KScSe$_2$ (R$\bar{3}$m); TASK; calculated bandgap energy 2.43 eV
TaMo6 (I4/mmm), (100) surface, 6.3 Å film; HISS; calculated bandgap energy 0.00 eV
LiMgWPd$_9$ (I4/mmm); DFT (r2SCAN); calculated bandgap energy 0.00 eV
Sc$_5$As$_4$Se (Immm), (010) surface, 5.4 Å thick layer; hybrid DFT (HSE06); calculated bandgap energy 0.00 eV
HgGeSe (Pmn2$_1$), (100) surface, 11.6 Å thick layer; hybrid DFT (HSE06); calculated bandgap energy 0.52 eV
YPd$_2$Bi (P4/mmm); DFT (LDA); calculated bandgap energy 0.00 eV
4H-Ge; hybrid DFT (HSE06); calculated bandgap energy 0.62 eV
InBiS2 (C2/m), (010) surface, 9.3 Å film; DFT (PBEsol); calculated bandgap energy 0.00 eV
AcHO$_2$ (P2$_1$/m), (100) surface, 17.3 Å thick layer; hybrid DFT (HSE06); calculated bandgap energy 4.26 eV
Ti2TaW2Mo4 (C2/m), (001) surface, 13.4 Å film; HSE12s; calculated bandgap energy 0.00 eV
Na$_2$PtSe$_2$ (Cmc2$_1$), (100) surface, 7.4 Å thick layer; HISS; calculated bandgap energy 1.84 eV
Hf2Ni2Ga, (101) film, about 12 Å thick (on the ordered crystal's own axes), with Co for the outermost Ni; HSEsol; calculated bandgap energy 0.00 eV